DFT results

We ran LC-ωPBE-D3(BJ)/SMD//B3LYP-D4 on the Si-N cleavage reaction in the SiN_x wet etch by aqueous HF (model cluster Si(NHSiH3)2F-NHSiH3) (3 further explicit waters, etchant at 1 mol/L, associative path) (remark: this method missed its lab check; the change with temperature is unreliable; ωB97M-V's Si-N barriers are far below those from measured etch rates) and found that its log10 of the Eyring rate constant per bond (s⁻¹) at 80 °C and 1 M etchant is 3.6.

We ran LC-ωPBE-D3(BJ)/SMD//B3LYP-D4 on F⁻ attack on a Si(OH)3-NHBH2 cluster representing SiBN with Si–N bond rupture in aqueous medium (3 further explicit waters, etchant at 1 mol/L, associative path) (remark: this method missed its lab check; the change with temperature is unreliable; ωB97M-V's Si-N barriers are far below those from measured etch rates) and found that its log10 of the Eyring rate constant per bond (s⁻¹) at 80 °C and 1 M etchant is -5.3.

When the aqueous cleavage of the Si-O bond of Si(OH)2-O in the ring Si(OH)2O(Si(OH)2O)2 (a cluster model of strained SiO2) by water (helped by H3PO4) (3 further explicit waters, etchant at 1 mol/L, associative path) is calculated with PBE0-D3(BJ)/SMD//B3LYP-D4 (remark: this method missed its lab check; the change with temperature is unreliable), the log10 of the Eyring rate constant per bond (s⁻¹) at 80 °C and 1 M etchant is 1.2 and the log10 of the Eyring rate constant per bond (s⁻¹) at 160 °C and 1 M etchant is 1.0.

We ran ωB97M-V/C-PCM//B3LYP-D4 on the aqueous cleavage of the Si-O bond of Si(OH)3-OH by acetic acid (3 further explicit waters, etchant at 1 mol/L, associative path) (remark: this method missed its lab check; the change with temperature is unreliable) and found that its log10 of the Eyring rate constant per bond (s⁻¹) at 80 °C and 1 M etchant is 1.1.

We ran r²SCAN-D4/SMD//B3LYP-D4 on the aqueous cleavage of the Si-O bond of Si(OH)2-O in the ring Si(OH)2O(SiH2O) (a cluster model of strained SiO2) by water (helped by H3PO4) (3 further explicit waters, etchant at 1 mol/L, associative path) (remark: this method missed its lab check; the change with temperature is unreliable) and found that its log10 of the Eyring rate constant per bond (s⁻¹) at 80 °C and 1 M etchant is 7.0 and its log10 of the Eyring rate constant per bond (s⁻¹) at 160 °C and 1 M etchant is 6.2.

When F⁻ attack on a GeF3-OGe(OH)3 cluster representing GeO2 with Ge–O bond rupture in aqueous medium (3 further explicit waters, etchant at 1 mol/L, associative path) is calculated with LC-ωPBE-D3(BJ)/SMD//B3LYP-D4 (remark: this method missed its lab check; the change with temperature is unreliable), the log10 of the Eyring rate constant per bond (s⁻¹) at 80 °C and 1 M etchant is 7.4.

We ran ωB97M-V/C-PCM//B3LYP-D4 on the aqueous cleavage of the Si-C bond of Si(OH)2F-CH2SiH3 (a cluster model of SiC or SiCO) by acid hydrolysis with H3O⁺ (3 further explicit waters, etchant at 1 mol/L, direct path with no adduct) (remark: this method missed its lab check; the change with temperature is unreliable; probably too high, as the hydronium must stay beside the bond) and found that its log10 of the Eyring rate constant per bond (s⁻¹) at 80 °C and 1 M etchant is -13.9 and its log10 of the Eyring rate constant per bond (s⁻¹) at 160 °C and 1 M etchant is -10.8.

When the wet-etch step in which aqueous HF cleaves the Ge-H bond of SiGe (modeled as the cluster Ge(SiH3)2F-H) (3 further explicit waters, etchant at 1 mol/L, associative path) is calculated with r²SCAN-D4/SMD//B3LYP-D4 (remark: this method missed its lab check; the change with temperature is unreliable; ωB97M-V's barriers for Ge and SiGe are far above those from measured etch rates), the log10 of the Eyring rate constant per bond (s⁻¹) at 80 °C and 1 M etchant is -3.5.

We ran PBE0-D3(BJ)/SMD//B3LYP-D4 on the GeH(GeH3)(SiH3)-SiH3 + HO2⁻ reaction in aqueous solution (Ge–Si bond oxidation, SiGe cluster model) (3 further explicit waters, etchant at 1 mol/L, multistep oxidation) (remark: this method missed its lab check; the change with temperature is unreliable; ωB97M-V's barriers for Ge and SiGe are far above those from measured etch rates) and found that its log10 of the Eyring rate constant per bond (s⁻¹) at 80 °C and 1 M etchant is 4.5.

We ran r²SCAN-D4/SMD//B3LYP-D4 on the Si-N bond-breaking reaction in wet etching of silicon nitride by aqueous H3PO4 plus H3O⁺ (cluster model Si(OH)3-NH2) (3 further explicit waters, etchant at 1 mol/L, its parts already together, associative path) (remark: this method missed its lab check; the change with temperature is unreliable; ωB97M-V's Si-N barriers are far below those from measured etch rates) and found that its log10 k (Eyring, per bond, k in s⁻¹, 80 °C, 1 M preassociated etchant) is 9.5 and its log10 k (Eyring, per bond, k in s⁻¹, 160 °C, 1 M preassociated etchant) is 10.4.

When Si–N bond cleavage in Si(NHSiH3)2(OH)-NHSiH3 (a silicon nitride cluster model) by OH⁻ with N(CH3)4⁺ in aqueous solution (3 further explicit waters, etchant at 1 mol/L, its parts already together, associative path) is calculated with LC-ωPBE-D3(BJ)/SMD//B3LYP-D4 (remark: this method missed its lab check; the change with temperature is unreliable; ωB97M-V's Si-N barriers are far below those from measured etch rates), the log10 k (Eyring, per bond, k in s⁻¹, 80 °C, 1 M preassociated etchant) is 3.5.

When the aqueous cleavage of the Si-Ge bond of Si(GeH3)2F-GeH3 (a cluster model of SiGe) by HF2⁻ (3 further explicit waters, etchant at 1 mol/L, associative path) is calculated with LC-ωPBE-D3(BJ)/SMD//B3LYP-D4 (remark: this method missed its lab check; the change with temperature is unreliable; rough, as its top isn't a saddle; ωB97M-V's barriers for Ge and SiGe are far above those from measured etch rates), the log10 of the Eyring rate constant per bond (s⁻¹) at 80 °C and 1 M etchant is -1.5.